Ni diffusion along the (101̄2)[12̄10] symmetric tilt grain boundary in hcp Ru
functional: RPBE
remark: the same calculation in r2SCAN missed its lab check
segregation energy relative to the most stable site in bulk Ru (negative = favourable): -0.48 eV

α-quartz SiO2(0001) with 9.7 geminal silanols per nm², after 9.7 exchanges per nm² of OH for F, one impact of a neutral 50 eV Ar atom, incident along the normal, aimed at a point 0.1 Å from the highest Si atom, on a line that passes 0.91 Å from F 1.3 Å above the top and 0.10 Å from Si at the top, slab at 0 K
functional: r²SCAN molecular dynamics
remark: one trajectory, not a mean
max. Ar depth relative to the highest host atom (positive below, negative above): -1.00 Å
minimum over time of the distance from the projectile to the nearest F atom: 1.51 Å
minimum over time of the distance from the projectile to the nearest O atom: 2.13 Å
minimum over time of the distance from the projectile to the nearest Si atom: 1.55 Å
largest kinetic energy acquired by a recoiling Si atom of the target: 6.40 eV
largest kinetic energy acquired by a recoiling O atom of the target: 5.46 eV

BAs (F-43m), Zn on B's site at the coherent twin boundary on (111), a rotation twin, charge -1
functional: r²SCAN (VASP)
net atomic charge of Zn from Bader analysis, site nearest the fault plane: 0.4 e
minimum Zn–As separation for the site nearest the fault plane: 2.267 Å
Zn off-site displacement (site nearest the fault plane): 0.02 Å
QTAIM charge of Zn at a site remote from the fault: 0.4 e
shortest Zn–As bond length far from the fault: 2.265 Å
off-site shift Δr(Zn) at a site remote from the fault: 0.00 Å

monoclinic HfO₂ (P2₁/c), complex formed by Y replacing Hf and Y replacing Hf, charge -1, spin 1/2, about C1 symmetry, nucleus: Y with 7 O at 2.17 to 2.34 Å, part of the defect, 2.33 Å from the atom with the most spin
functional: DD-PBE0 on HSE06 geometries
remark: a lower, rearranged state exists
net unpaired spin inside the atomic Voronoi polyhedron: -0.005 electrons

Rh (Fm3̄m), (111) cleavage through a layer of interstitial C, 4.0 C atoms/nm² (1 per 4 primitive surface cells), charge-neutral supercell, cleaved between atomic layers 2.19 Å apart
functional: r²SCAN
remark: r2SCAN probably overstates the clean faces' magnetism
rigid decohesion energy at an opening of 2.2 Å: 4.090 J/m^2
unrelaxed cleavage energy at full separation: 4.345 J/m^2

substitutional Mn at the Al site of the Σ5 (210)[001] symmetric tilt grain boundary in CsCl-type NiAl, area per solute atom of 0.73 nm²
functional: RPBE
remark: not checked against measurements
Rice-Wang ΔW_sep per solute, most favorable free-surface site on either side of the fracture (< 0 embrittling): 0.12 eV

pristine β-Si₃N₄(0001), surface N atom (bonded to 2 Si, and to Si of the adsorbate; 0.2 Å below the adsorbate-free surface's top heavy atom; one of 2 alike) beside reacted Si2Cl6 (split into Cl4Si2 (on N and Si) and 2 × Cl (on Si)), adsorption density 0.67 nm⁻²
functional: r²SCAN ΔSCF on r²SCAN+rVV10 geometries
remark: its lab check passed, but had no case like this; the surface is metastable, as it has a lower form; other products may be lower
N 1s core-level binding energy (CLBE, from the surface's pre-adsorption vacuum level, aligned to one measured peak): 403.62 eV
EB(N 1s) − EB(substrate N 1s): 0.99 eV
initial-state term of ΔEB(N 1s) relative to the substrate line: 1.05 eV
final-state contribution to the N 1s core-level shift relative to the substrate peak: -0.06 eV

SiH₃CH₃* ⟶ SiH₂CH₃* + H* on a 7.6 nm⁻² Si-precovered, Si-terminated IrSi(011) surface (b < a < c), in-plane cell area 1.57 nm²
functional: harmonic transition-state theory on rev-vdW-DF2
remark: this method missed its lab check on clean surfaces' barriers
log10 of the rate constant of the forward reaction in s⁻¹ at 200 °C: 9.5
log10 of the rate constant of the forward reaction in s⁻¹ at 300 °C: 9.8
log10 of the rate constant of the forward reaction in s⁻¹ at 400 °C: 10.0
log10(k_rev/s⁻¹) at 300 °C, per site at unit coverages: 3.3
reactive sticking coefficient at 300 °C (log10): -1.9

C dangling bond back-bonded to three C atoms near the SiO₂/diamond(111) interface, 0.9 Å into the diamond from interface 2
functional: TASK
remark: one site in one model; the same calculation in HSE06 failed its lab check on Si and SiC
transition level above valence band of diamond (0/-1): 2.39 eV

hydroxylated MgO(111), bridging OH density 13.1/nm², band of the symmetric N-C stretch of CH3 bonded to N (3 modes per cell) at the reacting site after the step O-H* + Hf(NMe2)4 → O-Hf(NMe2)3* + HNMe2, in-plane cell area of 0.9 nm²
functional: rev-vdW-DF2
remark: the product may have lower forms
mean length of the bonds involved in the stretch: 1.453 Å

oxygen vacancy near the a-ZrO₂/a-Al₂O₃ interface, mixed Al/Zr coordination (2 Al, 1 Zr), 0.0 Å inside a-Al₂O₃ from interface 1
functional: HSE
remark: one site in one model; shallow levels aren't counted; a lower structure may be missing
stable charge state at the a-ZrO₂ VBM: 2 e
stable charge state at the CBM of amorphous ZrO₂: 0.00 e

GaF₃(011̄2) with a single extra GaF₃ formula unit, reaction Ga* + F* + HCOOH(g) → Ga(HCOO)* + HF(g) at the added Ga atom (originally bonded to 6 F), surface area of 2.01 nm² per cell
functional: r²SCAN+rVV10
remark: not checked against measurements; a state may be metastable
energy of reaction for ligand uptake: -0.62 eV

bimolecular gas-phase exchange InHF₂ + SiH₄ → InH₂F + SiH₃F
functional: ωB97X-D3(BJ)
newly formed In–H bond distance in product 1: 1.70 Å
Mayer bond order of the new In-H bond in the first product: 0.95
Hirshfeld stockholder charge on the first product's indium atom: 0.63 e
new Si–F bond length in the second product: 1.61 Å
Mayer bond order (MBO) of the newly formed Si–F bond in the second product: 1.06
Hirshfeld charge on Si in the second product: 0.43 e

zincblende Ge₀.₅Si₀.₅, W replacing Ge, ordered cell, defect charge -2
functional: HSE
remark: from a small supercell, whose images affect the defect strongly
on-site IFC of W (isotropic): 21.9 eV/Å²

O vacancy near the interface of HfO₂/SiO₂ on the Si(110) substrate, site bound to 2 Si in amorphous SiO₂, 0.8 Å from interface 1, where SiO₂ meets the upper (110) face of silicon
functional: HISS
remark: one site in one model; shallow levels aren't counted
stable charge state at the Si VBM: 1 e
stable charge state at the Si CBM: 0.00 e

bimolecular gas-phase exchange NbH₂Cl₃ + BH₃ → NbH₃Cl₂ + BH₂Cl
functional: collision-limit rate theory on r²SCAN-D4//ωB97X-D3(BJ)
remark: not checked against measurements; no saddle was found, and the real rate may be far lower; the pair may be trapped as a complex
common logarithm of an upper bound on the second-order rate coefficient in cm³ molecule⁻¹ s⁻¹ at 100 °C in the infinite-pressure limit: -14.1
common logarithm of an upper bound on the second-order rate coefficient in cm³ molecule⁻¹ s⁻¹ at 200 °C in the infinite-pressure limit: -13.0
common logarithm of an upper bound on the second-order rate coefficient in cm³ molecule⁻¹ s⁻¹ at 300 °C in the infinite-pressure limit: -12.2
common logarithm of an upper bound on the second-order rate coefficient in cm³ molecule⁻¹ s⁻¹ at 400 °C in the infinite-pressure limit: -11.7